Within r²SCAN, Ba<sub>2</sub>DyReO<sub>6</sub> (space group No. 225) is found to have a unscreened plasma energy of free electrons of 1.73 eV, a lowest plasmon of 0.93 eV, a width of clear window above plasmon of 0.29 eV, a sunlight absorbed by an opaque piece of 78 %, a daylight through a 10 nm film of 97 % and a mean interband ε2 from 800 to 2500 nm of 2.5.

Zr<sub>2</sub>Cr<sub>4</sub>Si<sub>5</sub> (space group No. 72) was studied in r²SCAN, where its unscreened plasma energy of free electrons equals 1.66 eV, its least unscreened plasma energy over polarisations equals 1.07 eV, its lowest plasmon equals 19.86 eV, its sunlight absorbed by an opaque piece equals 47 %, its daylight through a 10 nm film equals 23 % and its width of hyperbolic range equals 0.00 eV.

Within r²SCAN, LaZr5 (space group P-6m2) is found to have a unscreened plasma energy of free electrons of 3.09 eV, a least unscreened plasma energy over polarisations of 2.26 eV, a lowest plasmon of 9.77 eV, a plasmonic quality −ε1/ε2 at 633 nm of 0.36, a sunlight absorbed by an opaque piece of 33 % and a daylight through a 10 nm film of 17 %.

Within r²SCAN, Sr<sub>2</sub>Pt<sub>3</sub>Al<sub>9</sub> (space group No. 63) is found to have a unscreened plasma energy of free electrons of 3.04 eV, a least unscreened plasma energy over polarisations of 2.09 eV, a lowest plasmon of 15.63 eV, a sunlight absorbed by an opaque piece of 50 %, a daylight through a 10 nm film of 15 % and a width of hyperbolic range of 0.00 eV.

Rh<sub>4</sub>AlSi<sub>3</sub> (space group No. 146) was studied in r²SCAN, where its unscreened plasma energy of free electrons equals 3.04 eV, its lowest plasmon equals 21.63 eV, its sunlight absorbed by an opaque piece equals 54 %, its daylight through a 10 nm film equals 31 %, its width of hyperbolic range equals 0.00 eV and its mean interband ε2 from 800 to 2500 nm equals 18.

Within r²SCAN, BaNiSi2 (space group Pmmn) is found to have a unscreened plasma energy of free electrons of 3.76 eV, a least unscreened plasma energy over polarisations of 1.04 eV, a lowest plasmon of 12.65 eV, a sunlight absorbed by an opaque piece of 53 %, a daylight through a 10 nm film of 35 % and a width of hyperbolic range of 0.60 eV.

Within r²SCAN, HfFe<sub>2</sub>Al<sub>5</sub> (space group No. 139) is found to have a unscreened plasma energy of free electrons of 3.54 eV, a least unscreened plasma energy over polarisations of 2.50 eV, a lowest plasmon of 17.30 eV, a sunlight absorbed by an opaque piece of 43 %, a daylight through a 10 nm film of 19 % and a width of hyperbolic range of 0.00 eV.

Within r²SCAN, Zn5Ga4 (space group I4/mmm) is found to have a unscreened plasma energy of free electrons of 9.59 eV, a least unscreened plasma energy over polarisations of 9.04 eV, a lowest plasmon of 13.05 eV, a plasmonic quality −ε1/ε2 at 633 nm of 1.5, a sunlight absorbed by an opaque piece of 13 % and a daylight through a 10 nm film of 10 %.

ordered W<sub>5</sub>Ge<sub>0.5</sub>Si<sub>2.5</sub> (space group No. 97) was studied in r²SCAN, where its unscreened plasma energy of free electrons equals 3.45 eV, its least unscreened plasma energy over polarisations equals 3.35 eV, its lowest plasmon equals 23.05 eV, its plasmonic quality −ε1/ε2 at 633 nm equals 0.01, its sunlight absorbed by an opaque piece equals 39 % and its daylight through a 10 nm film equals 21 %.

Within r²SCAN, BaCaZn<sub>17</sub> (space group No. 160) is found to have a unscreened plasma energy of free electrons of 4.07 eV, a lowest plasmon of 11.53 eV, a plasmonic quality −ε1/ε2 at 633 nm of 0.39, a sunlight absorbed by an opaque piece of 27 %, a daylight through a 10 nm film of 13 % and a width of hyperbolic range of 0.00 eV.

Within r²SCAN, WNiRh (space group No. 44) is found to have a unscreened plasma energy of free electrons of 5.67 eV, a least unscreened plasma energy over polarisations of 3.82 eV, a sunlight absorbed by an opaque piece of 37 %, a daylight through a 10 nm film of 12 %, a width of hyperbolic range of 0.00 eV and a mean interband ε2 from 800 to 2500 nm of 36.

Mg<sub>3</sub>Pd<sub>4</sub>In<sub>4</sub> (space group No. 71) was studied in r²SCAN, where its unscreened plasma energy of free electrons equals 5.63 eV, its least unscreened plasma energy over polarisations equals 4.79 eV, its lowest plasmon equals 11.00 eV, its plasmonic quality −ε1/ε2 at 633 nm equals 0.97, its sunlight absorbed by an opaque piece equals 25 % and its daylight through a 10 nm film equals 26 %.

Ta<sub>2</sub>NbSb (space group No. 131) was studied in r²SCAN, where its unscreened plasma energy of free electrons equals 2.55 eV, its lowest plasmon equals 20.51 eV, its sunlight absorbed by an opaque piece equals 42 %, its daylight through a 10 nm film equals 17 %, its width of hyperbolic range equals 0.00 eV and its mean interband ε2 from 800 to 2500 nm equals 44.

Within r²SCAN, BaAgIn<sub>2</sub>Ge (space group No. 107) is found to have a unscreened plasma energy of free electrons of 3.71 eV, a least unscreened plasma energy over polarisations of 1.66 eV, a lowest plasmon of 11.02 eV, a sunlight absorbed by an opaque piece of 43 %, a daylight through a 10 nm film of 17 % and a width of hyperbolic range of 0.46 eV.

Pt<sub>3</sub>Cu<sub>3</sub>Al<sub>2</sub> (space group No. 47) was studied in r²SCAN, where its unscreened plasma energy of free electrons equals 4.84 eV, its least unscreened plasma energy over polarisations equals 3.81 eV, its lowest plasmon equals 18.19 eV, its plasmonic quality −ε1/ε2 at 633 nm equals 0.43, its sunlight absorbed by an opaque piece equals 36 % and its daylight through a 10 nm film equals 26 %.

Within r²SCAN, ordered Hf<sub>0.5</sub>Ti<sub>0.5</sub>Zn (space group No. 123) is found to have a unscreened plasma energy of free electrons of 2.25 eV, a least unscreened plasma energy over polarisations of 2.19 eV, a lowest plasmon of 15.60 eV, a plasmonic quality −ε1/ε2 at 633 nm of 0.07, a sunlight absorbed by an opaque piece of 44 % and a daylight through a 10 nm film of 23 %.